Computed values

Task: estimate the DFT (r2SCAN) result for the (0001) face of ZrY$_2$B$_6$ in P6/mmm, no. 191.
Answer: surface energy γ 2.81 J/m2

Q: What does DFT (r2SCAN) give for the (301) surface of Mg2ZnGa4 in I4/mmm?
A: The surface energy γ is 0.81 J/m2.

Q: What does DFT (r2SCAN) give for the (11-22) face of tantalum nitride in P-62m, no. 189?
A: The surface energy γ is 2.72 J/m2.

Task: estimate the r2SCAN+U+rVV10 result for the (231) surface of WOF4 in I4/m.
Answer: surface energy γ 0.08 J/m2

Task: estimate the r2SCAN+rVV10 result for the (13-41) face of PtGe$_2$S$_2$ in R-3, no. 148.
Answer: surface energy γ 0.97 J/m2

Q: What does r2SCAN+U give for the (111) surface of MgNiO2 in P42/mmc?
A: The surface energy γ is 3.13 J/m2.

Task: estimate the r2SCAN+rVV10 result for the (010) face of PaPo$_2$Te$_3$ in Cmcm, no. 63.
Answer: surface energy γ 0.10 J/m2

Q: What does r2SCAN+rVV10 give for the (22-1) face of thionyl fluoride in Cm, no. 8 (remark: perhaps lowered by a distortion)?
A: The surface energy γ is 0.11 J/m2.

Task: estimate the DFT (r2SCAN) result for the (230) face of AlGaHgGeAs$_4$ in Pc, no. 7.
Answer: surface energy γ 0.52 J/m2

Task: estimate the DFT (r2SCAN) result for the (011) face of TaIrCsO$_6$ in Imma, no. 74.
Answer: surface energy γ 0.86 J/m2

Q: What does r2SCAN+rVV10 give for the (001) face of Sn$_{20}$Te$_9$S$_{30}$Cl$_{20}$ in P1, no. 1?
A: The surface energy γ is 0.14 J/m2.

Q: What does DFT (r2SCAN) give for the (10-11) face of LaHTe in P-6m2, no. 187 (remark: may be polar)?
A: The surface energy γ is 0.75 J/m2.

Task: estimate the DFT (r2SCAN) result for the (10-1) surface of Y2Sc2Te3Se2S2 in P2/m.
Answer: surface energy γ 0.30 J/m2

Q: What does r2SCAN+rVV10 give for the (110) face of ordered GaSb$_{0.75}$As$_{0.25}$ in P-43m, no. 215?
A: The surface energy γ is 0.69 J/m2.

Task: estimate the r2SCAN+rVV10 result for the (0001) face of bismuth telluroiodide in R-3m, no. 166.
Answer: surface energy γ 0.12 J/m2

Task: estimate the r2SCAN+rVV10 result for the (210) face of In$_2$HgTe$_4$ in P-42c, no. 112.
Answer: surface energy γ 0.46 J/m2